First-principles data

| crystal | case | theory | remark | result |
|---|---|---|---|---|
| the gas-phase dissociative ionization e⁻ + ReS2 → ReS⁺ + S + 2 e⁻ | - | ωB97M-V//ωB97X-D3(BJ) | not checked against measurements | thermochemical threshold E$_{th}$(0 K) 12.97 eV |
| bare Cu(111) | bis(cyclopentadienyl)cobalt adsorbed on a full inhibitor layer of aniline (bound by aniline → C6H6N* + ½ H2; 5.4 per nm²), less one molecule per cell,, 1.48 nm² cell | transition-state theory on rev-vdW-DF2//r²SCAN+rVV10 | not checked against measurements; with estimated vibrations | activation energy of non-dissociative desorption at 250 °C (Arrhenius) 0.65 eV; base-10 logarithm of the rate constant for desorption of the intact molecule in s⁻¹ at 150 °C 8.6; base-10 logarithm of the rate constant for desorption of the intact molecule in s⁻¹ at 250 °C 10.2; base-10 logarithm of the rate constant for desorption of the intact molecule in s⁻¹ at 350 °C 11.2 |
| clean Ag(111) | ordered monolayer of the thiol C2H6S (R-SH → RS* + ½ H2, R = ethyl), packing density 3.97 molecules/nm², 2 per supercell | rev-vdW-DF2 | without the metal adatoms that real thiolates bind | avg. no. of bonds to substrate 2 per molecule; average length of the bonds between the molecule's sulfur and surface silver 2.52 Å |
| amorphous Ga-Zn-O with Ga:Zn = 1:1 | Zn atom (neighbours O at 1.87, 1.89 and 2.02 Å; H at 1.90 Å; nearest metal Zn at 2.74 Å; 1.9 Å from the defect) at interstitial H (charge 0; as H on metal; nearest metals Zn at 1.8 Å, Zn at 1.9 Å, Zn at 2.2 Å, Zn at 2.6 Å and Zn at 2.8 Å) | r²SCAN | a learned potential made the glass; the structure isn't a minimum in HSE06; the isotropic part lacks core polarization; this form is never the stable one in HSE06 | isotropic HFCC of ⁶⁷Zn -40.4 MHz; smallest-magnitude principal value of the ⁶⁷Zn hyperfine tensor -30.5 MHz; intermediate-magnitude principal value of the ⁶⁷Zn hyperfine tensor -39.1 MHz; principal ⁶⁷Zn hyperfine coupling constant of largest magnitude -51.5 MHz |
| gaseous BH | name: boron monohydride | r²SCAN-D4//ωB97X-D3(BJ) | not checked against measurements | vertical electron affinity 0.51 eV |
| loss of one H atom from adsorbed CH$_3$C(C)CH$_2$ to the W(110) surface, leaving CH$_3$C(C)CH* and H* | - | harmonic transition-state theory on r²SCAN+rVV10//rev-vdW-DF2 | the same calculation in rev-vdW-DF2 missed its lab check on barriers | log10 of the rate constant of the forward reaction in s⁻¹ at 200 °C 10.3; log10 of the rate constant of the forward reaction in s⁻¹ at 300 °C 10.9; log10 of the rate constant of the forward reaction in s⁻¹ at 400 °C 11.3; log10 of the reverse reaction rate per site in s⁻¹ at unit coverages and 300 °C 2.6 |
| ferroelectric orthorhombic (Pca2_1) Hf$_{0.75}$Zr$_{0.25}$O$_2$ with 4.69% uncompensated oxygen vacancies (per O site) | no applied stress, one SQS realization with cell contents Hf$_{24}$Zr$_8$O$_{61}$ | r²SCAN+rVV10 | not checked against measurements | mean static relative permittivity at constant strain 22.8; average ion-clamped dielectric constant ε$_∞$ 5.52; clamped static relative permittivity along a (long axis) 19.8; static dielectric constant along b at fixed strain 24.3; polar-axis (c) static dielectric constant, strain-clamped 24.3 |
| isolated Kr⁰–La⁰ atom pair | energies in the center-of-mass system, collision at zero impact parameter, lowest state found | scalar-relativistic MP2 | not checked against measurements; less sure, as one determinant describes the pair poorly | minimum interatomic separation R$_{min}$ in a collision at 3 eV 2.314 Å |
| amorphous SiO$_2$ film surface with an areal OH density of 4.1/nm² | reaction O-[C3H9Si]* + ZrCl4 → O-ZrCl3* + [C3H9Si]Cl at a full inhibitor layer of (dimethylamino)trimethylsilane (bound by SiMe3(NMe2) + H* → SiC3H9* + C2H7N; 2.8 per nm²), 1.45 nm² slab cell, gas phase at 10 Pa | transition-state theory on HSE06-D3(BJ)//r²SCAN+rVV10 | not checked against measurements; one patch of a glass that a learned potential made; the slab has a lower form; with estimated vibrations | log10(net TOF / s⁻¹) at 150 °C, without competing reactions -14.6; log10(net TOF / s⁻¹) at 250 °C, without competing reactions -12.1; log10(net TOF / s⁻¹) at 350 °C, without competing reactions -10.4 |
| bare Ir(111) | intact adsorbed Hf(NMe2)4, coverage 0.98 per nm² | r²SCAN on r²SCAN+rVV10 geometries | - | work function Φ of the adsorbate/substrate system 3.99 eV |
| a Si dangling bond (backed by two Si and one O) near the interface of SiO2 on Si(001) under 1.5% biaxial compression | 0.8 Å into the Si from interface 2 | TASK | one site in one model; the same calculation in HSE06 failed its lab check | ε(+1/0) − E$_{VBM}$, Si 0.24 eV |
| amorphous In-Ga-Zn oxide (In:Ga:Zn = 1:3:6) | O atom (bonded to 1 In and 3 Zn; to 3 Zn without the defect; 3.48 Å from the defect) at interstitial H (charge -1; as a hydroxyl; nearest metals Zn at 2.5 Å, Zn at 2.6 Å, Zn at 2.7 Å, Ga at 2.8 Å and Ga at 2.8 Å) | r²SCAN | such values missed their lab check; a learned potential made the glass; metals trap two of the electrons, and in HSE06 such forms are almost never as stable as charge +1 | ¹⁷O QCC (C_Q) 3.26 MHz; asymmetry parameter η of the electric field gradient tensor 0.83 |
| Si$_3$N$_4$/Al$_{0.25}$Ga$_{0.75}$N stack with interfaces on the polar Al$_{0.25}$Ga$_{0.75}$N faces | mean line of the regular N atoms inside the amorphous Si3N4 in a stack | PBEsol ΔSCF on HSE06 geometries | one small model of the interface; includes this model's interface dipole | N 1s core-level binding energy with respect to the valence band maximum of Al$_{0.25}$Ga$_{0.75}$N, calibrated against one experimental line 396.05 eV |
| substitutional Sb on the W site in freestanding 2H-WSe$_2$ monolayer | - | r²SCAN+rVV10+SOC | such values missed their lab check | (-1/-2) CTL above the VBM 1.86 eV; (-1/-2) CTL below the CBM -0.45 eV; vacuum-aligned ε(-1/-2) -3.23 eV |
| HfF4(100) | reaction Hf* + 4 F* + THF(g) → Hf vacancy + HfF4(THF)(g) at a top Hf atom (originally bonded to 6 F), 1.52 nm² cell | ωB97M-V//r²SCAN+rVV10 | not checked against measurements | overall reaction energy, normalized per atom removed 2.59 eV |
| interstitial C at the asymmetric 52.2° grain boundary (3 -4 0)/(2 -11 10) (Σ75) in bcc Mo | site ranked 3 of 140 from the most stable by a learned potential, 0.67 solute atoms per nm² | r²SCAN | - | nearest-neighbor C-Mo distance (shortest) 2.09 Å; Bader charge of the C solute -1.56 e; volume of the Voronoi polyhedron around the C solute 10.0 Å³ |
| thermal ALD of IrSi on Si-terminated IrSi(011) (axes b < a < c) from IrCp(CO)2, then Si2H6 | doses: 10 Pa for 2 s then 100 Pa for 10 s, with 5 s purges | a mean-field microkinetic model on rev-vdW-DF2 (worse than guessing on published processes) | this model missed its lab check; growth from the precursor alone may be false; the precursor already loosens a ligand as it lands; the model has no sink for the precursor's carbon, so any that stays limits growth; self-limited growth, off the film's composition, with solid SiC favoured | net number of Ir atoms deposited per unit area per cycle at 400 °C 12 atoms/nm²; net number of Si atoms deposited per unit area per cycle at 400 °C 20 atoms/nm² |
| gas-phase reaction Co(iPr-amd)2 + H2 → CoH(iPr-amd) + HiPr-amd | iPr-amd: N,N'-diisopropylacetamidinato | ωB97M-V//PBE0-D3(BJ) | not checked against measurements | heat of reaction at 298 K (ΔH, negative if exothermic) 136.4 kJ mol⁻¹; free energy change ΔG for the reaction at 298 K, 1 bar 110 kJ mol⁻¹; free energy change ΔG for the reaction at 500 K, 1 bar 89 kJ mol⁻¹; free energy change ΔG for the reaction at 700 K, 1 bar 68 kJ mol⁻¹ |
| o-HfO$_2$ (Pca2₁, polar) | (101) film with ε$_{xx}$ = ε$_{yy}$ = 0% in the film plane, monodomain, index 1 for the long axis, index 3 for the polarization direction relative to fluorite | r²SCAN+rVV10 | not checked against measurements | d$_{33}$,f along the film normal -3.34 pm/V |
| bond scission in a free HCOOH molecule to form HCO and OH | parent molecule: formic acid | r²SCAN-D4//ωB97X-D3(BJ) | not checked against measurements | dissociation energy at 0 K 4.54 eV |
| the gas-phase dissociative ionization e⁻ + MoO(NH2) → MoO + NH2⁺ + 2 e⁻ | - | PBE0-D3(BJ)//ωB97X-D3(BJ) | not checked against measurements | thermochemical threshold E$_{th}$(0 K) 15.00 eV |
| COH(a) → OH(a) + C(a), Al$_3$Sc(111), Al/Sc termination | - | rev-vdW-DF2 | not checked against measurements; an adsorbed atom has sunk below the surface | reaction energy at infinite separation of the adsorbed species -2.33 eV |
| F occupying the oxygen site in amorphous 3:2:1 In-Ga-Zn oxide | at an O site with original bond lengths of 1.86 and 1.95 Å (Ga–O) and 2.15 Å (In–O), E$_F$ at the CBM, relative to ½F$_2$ and ½O$_2$ | DD-PBE0 | a learned potential made the glass; not checked against measurements; one site in one model | formation energy at charge -1 0.47 eV |
| regular O atom near the interface of amorphous Al$_2$O$_3$ on cubic bixbyite (Ia3̄) In$_2$O$_3$(001) | 3.0 Å into the amorphous Al2O3 from interface 1, total charge +1, reaction: O-H → H on another O, sought towards the channel's middle | r²SCAN + harmonic transition-state theory | one path at one site in one model; only H's modes are counted, with one too many at the saddle; no tunnelling; not checked against measurements | forward-rate isotope ratio, H over D, at T = 125 °C 2.1; forward-rate isotope ratio, H over D, at T = 400 °C 1.5; H/D KIE for the reverse step at 125 °C 2.0; H/D KIE for the reverse step at 400 °C 1.4 |
| reaction of H$_3$O⁺(aq) with the InAs model cluster InCl$_2$(H$_2$O)-AsH$_2$ that hydrolyzes the In–As bond | 3 more waters included explicitly, 1 mol dm⁻³ etchant, proceeds by hydrolysis | LC-ωPBE-D3(BJ)/SMD//B3LYP-D4 | this method missed its lab check; the vibrations don't confirm a saddle; includes the metal's uptake of water; the metal may hold too few waters | free energy of the second transition state (In–As bond breaking) relative to the isolated reactants at 25 °C 31.5 kJ mol⁻¹ |
| Si(100)-(2×1), with one OH and one H on each dimer, and every OH on the same side of the row | reaction Si-H* + Ru(EtCp)2 → Si-Ru(EtCp)* + EtCpH (Ru(EtCp)2 = bis(ethylcyclopentadienyl)ruthenium) at a full inhibitor layer of (dimethylamino)trimethylsilane (bound by SiMe3(NMe2) + H* → SiC3H9* + C2H7N; 3.4 per nm²), less one molecule per cell,, 1.18 nm² cell | r²SCAN+rVV10 | not checked against measurements | transition-state level, with the zero of energy at the separated reactants 2.58 eV; activation energy from the adsorbed state 3.52 eV; reaction energy with the products still adsorbed, referenced to the separated reactants 1.51 eV; reaction energy to the fully separated products, referenced to the separated reactants 1.40 eV |
| CH2C(O)CHC(CH)O adsorbed on Rh(211) | - | rev-vdW-DF2 | - | q$_{ads}$ (Bader) -0.89 e; adsorbate-induced work function change, one adsorbate per 1.07 nm² -0.09 eV; largest harmonic frequency of the adsorbed species 3103 cm-1 |
| amorphous In-Zn-O with In:Zn = 2:1 | O atom (bonded to 3 In and 1 Zn; 3.34 Å from the defect) at interstitial H (charge +1; as a hydroxyl; nearest metals Zn at 2.4 Å, In at 2.7 Å, In at 2.7 Å, Zn at 2.8 Å and In at 2.9 Å) | HSE06 on r²SCAN geometries | such values missed their lab check; a learned potential made the glass; includes a lasting rearrangement of the glass | ¹⁷O QCC (C_Q) 3.91 MHz |
| CHNH on CsCl-type RuSi(110) terminated by both Ru and Si | - | optB88-vdW//rev-vdW-DF2 | the same calculation in rev-vdW-DF2 missed its lab check | ΔE$_f$ (vs. CH$_4$(g), NH$_3$(g), H$_2$(g)) 1.54 eV |
| β-Si$_3$N$_4$ | substitutional manganese impurity at the silicon site ($\mathrm{Mn_{Si}}$), N↑ − N↓ equivalent to 3 μB at q = 0 and 4 μB at q = -1 | HISS | - | offset ΔQ of the potential energy curve minima for charge states 0 and -1 1.18 amu^½ Å; largest shift in atomic position between the relaxed 0 and -1 charge states 0.12 Å |
| orthorhombic antipolar Hf$_{0.5}$Zr$_{0.5}$O$_2$ (space group No. 61, Pbca) containing cerium on 25% of its cation sites | no applied stress, one SQS realization with cell contents Hf$_{12}$Zr$_{12}$Ce$_8$O$_{64}$ | LDA | not checked against measurements | total energy relative to the ferroelectric orthorhombic phase (Pca21) 2.5 meV per formula unit |
| amorphous gallium zinc oxide (Ga:Zn = 2:1 in atomic ratio) with interstitial hydrogen | q = -1, hydroxyl site: O coordinated by Zn (1.85 Å), Zn (1.95 Å), next O 1.63 Å away from H | r²SCAN | a learned potential made the glass; this method's wavenumbers just missed their lab check | calculated harmonic O-H stretch frequency 3187 cm-1; O–H bond length 0.988 Å; Bader atomic charge of H 0.61 e |